DFT results

Crystal, Theory, Remark, Thermochemical threshold at 0 K [eV]
gas-phase reaction e + Zn(NH2) → Zn⁺ + NH2 + 2e, CCSD(T)//ωB97X-D3(BJ), not checked against measurements, 10.43